bare Mo(110), reaction Ru(EtCp)2 → C14H17Ru* + H* (by C-H scission; Ru(EtCp)2 = bis(ethylcyclopentadienyl)ruthenium) at a full inhibitor layer of butanal (bound by butanal → C4H7O* + ½ H2; 5.9 per nm²), 1.54 nm² cell by r2SCAN+rVV10 (remark: not checked against measurements; a higher saddle may lie on the way; the inhibitors move aside, over an unknown barrier) → TS energy relative to separated reactants 2.31 eV, activation energy from the adsorbed state 2.92 eV, inhibitor-induced shift in transition-state energy (inhibited minus uninhibited surface, each at its best site) 5.40 eV
ferroelectric orthorhombic zirconium dioxide, point defect $\mathrm{Bi_{Zr}}$ by r2SCAN meta-GGA → Bader charge of the Bi atom in charge state +1 2.64 e, Bader charge of the Bi atom in charge state -1 2.04 e
Cu2O(100) with 5.6 bridging OH per nm² (a model of copper's native oxide), reaction Hf(NMe2)4 → Hf(NMe2)3* + NMe2* (Hf(NMe2)4 = tetrakis(dimethylamido)hafnium) at a full inhibitor layer of bis(dimethylamino)dimethylsilane (bound by SiMe2(NMe2)2 + H* → SiC4H12N* + C2H7N; 1.4 per nm²), 1.43 nm² cell, gas at 10 Pa by transition-state theory on optB88-vdW//r2SCAN+rVV10 (remark: not checked against measurements; from a constrained structure, not a true saddle; with estimated vibrations) → log10 of the first-order rate constant for reaction of the adsorbed species, in s⁻¹, at 250 °C -10.6
gas-phase ion-pair formation e⁻ + Zr(SiMe3)Cl3 → ZrCl3⁻ + SiMe3⁺ + e⁻ by B2GP-PLYP-D3(BJ)//ωB97X-D3(BJ) (remark: not checked against measurements; a ground state's spin is unsure; spin-contaminated) → thermodynamic threshold energy at 0 K 7.39 eV